First-principles data

Calculations on the ordered Al0.5In0.5(101) surface in P4/mmm, no. 123 (thickness t = 5.1 Å) with LDA (remark: doubtful: it includes the strain energy of another functional's geometry) yield a surface formation energy of 0.7 J/m^2. With LDA, we obtain for the C3 Ge1 Si3 Sn1(11-20) surface in R3m, no. 160 (thickness t = 5.0 Å) (remark: doubtful: it includes the strain energy of another functional's geometry) a surface formation energy of 1.5 J/m^2. With EAM (force field), we obtain for the (100) surface of NiFe in C2/m (12.3 Å film) a surface formation energy of 1.5 J/m^2. Calculations on the (11-20) surface of AlB2-type TaB2 in P6/mmm (9.3 Å film) with rev-vdW-DF2 (remark: doubtful: it includes the strain energy of another functional's geometry) yield a surface formation energy of 2.7 J/m^2. Calculations on the Se4 Sn1 Ti1(110) surface in Imma, no. 74 (thickness t = 5.2 Å) with PBE (remark: doubtful: it includes the strain energy of another functional's geometry) yield a surface formation energy of 0.2 J/m^2. Calculations on the ordered Mg0.5Zn0.5Te(11-20) surface in P3m1, no. 156 (thickness t = 8.8 Å) with PBE+D3(BJ) (remark: doubtful: it includes the strain energy of another functional's geometry) yield a surface formation energy of 0.4 J/m^2. Calculations on the Nb1 Zr1(001) surface in P2_1/m, no. 11 (thickness t = 11.3 Å) with PBE (remark: doubtful: it includes the strain energy of another functional's geometry) yield a surface formation energy of 1.6 J/m^2. Calculations on the Ge1 Si1 V1(110) surface in F222, no. 22 (thickness t = 8.2 Å) with r²SCAN (remark: doubtful: it includes the strain energy of another functional's geometry) yield a surface formation energy of 2.0 J/m^2. With r²SCAN, we obtain for the Ge1 Mg1 O3(001) surface in C2/m, no. 12 (thickness t = 22.9 Å) (remark: doubtful: it includes the strain energy of another functional's geometry) a surface formation energy of 1.5 J/m^2. With LDA, we obtain for the (001) facet of neighborite (NaMgF3) (thickness t = 10.7 Å) (remark: doubtful: it includes the strain energy of another functional's geometry) a surface formation energy of 0.9 J/m^2. With PBE, we obtain for the (100) surface of Zr2Si in I4/mcm (13.1 Å film) (remark: doubtful: it includes the strain energy of another functional's geometry) a surface formation energy of 2.4 J/m^2. With SevenNet-l3i5 (machine-learned potential), we obtain for the ordered Ge0.5Si0.5O2(001) surface in P2_1, no. 4 (thickness t = 21.1 Å) a surface formation energy of 1.4 J/m^2.